DFT results

RPBE gives the (010) Ta₆CN₅ surface in Amm2 (9.1 Å slab) a workfunction of 4.30 eV.
Experiment gives NiSi (Pnma) a work function of 4.82 eV. PBEsol predicts that the (001) ε-FeSi-type nickel monosilicide surface (13.4 Å slab) has a workfunction of 4.75 eV.
PBEsol gives the (001) MoSi2-type AlAu₂ surface (8.8 Å slab) a workfunction of 4.82 eV.
Experimentally, Co (fcc, Fm-3m) has a work function of 5 eV. rev-vdW-DF2 predicts that the (001) fcc cobalt surface (15.6 Å slab) has a workfunction of 4.95 eV.
optB88-vdW predicts that the (11-20) surface of Cu2SnBi in P-6m2 (6.4 Å film) has a workfunction of 4.40 eV.
PBE gives the (11-20) surface of AgAl in P-6m2 (5.9 Å film) a workfunction of 4.06 eV.
LDA gives the (101̄0) Co₂NiSi₆ surface in P3̄m1 (6.5 Å slab) a workfunction of 5.09 eV.
PBEsol predicts that the (010) CoFe surface in P2₁/m (8.0 Å slab) has a workfunction of 4.71 eV.
r2SCAN predicts that the (001) surface of MgCuAl2 in Cmcm (14.1 Å film) has a workfunction of 4.34 eV.
PBE predicts that the (11-20) surface of AuGaPAs in R3m (3.9 Å film) has a workfunction of 5.14 eV.
revPBE gives a (110)-cut slab of zirconium disilicide (thickness of about 7 Å, with substitution of the outermost Zr by Ta) a workfunction of 3.74 eV.
PBE gives a (010) film of TiSi (about 8 Å thick) a workfunction of 3.60 eV.
PBE predicts that the (110) HfNiSi surface in F4̄3m (10.1 Å slab) has a workfunction of 4.04 eV.
PBE gives a (11-20) film of ZrWC2 (about 9 Å thick (on the ordered crystal's own axes), with V for the outermost W) a workfunction of 3.03 eV.
PBE gives a (001)-cut slab of titanium digermanide (thickness of about 11 Å, with substitution of the outermost Ti by Mo) a workfunction of 4.46 eV.
Experiment gives NbN (phase not stated) a work function of 3.92 eV. PBEsol gives the (11-20) surface of WC-type NbN in P-6m2 (8.8 Å film) a workfunction of 4.15 eV.
Experimentally, SrB6 (Pm-3m) has a work function of 2.67 eV (Richardson constant 0.14 A/cm2K2). PBEsol gives the (311) strontium hexaboride surface in Pm3̄m (3.8 Å slab) a workfunction of 3.84 eV.
PBE gives a (110)-cut slab of NiAg (thickness of about 8 Å, with substitution of the outermost Ag by Au) a workfunction of 5.11 eV.
LDA predicts that the (101̄0) Sn₃SeTe₂ surface in P3̄m1 (3.8 Å slab) has a workfunction of 4.57 eV.
PBE gives Pb substituting for Ga (next to 1 Al and 3 Se) in a sheet of Al4Ga2Te3Se3 (25% Pb) (remark: doubtful) a workfunction of 4.51 eV.
LDA predicts that the (101̄0) ZrOs₂ surface in P6₃/mmc (13.4 Å slab) has a workfunction of 3.66 eV.
rev-vdW-DF2 gives a free-standing 2D crystal of Sn₂WCrS₈ in Pmm2 (2L) (remark: doubtful) a workfunction of 3.93 eV.
LDA predicts that aluminum replacing manganese (AlMn) in a sheet of MnBi₂Te₄ (sublattice concentration 1/4) has a workfunction of 4.47 eV.
r2SCAN gives the (11-20) surface of ScInN2 in R-3m (4.9 Å film) a workfunction of 4.24 eV.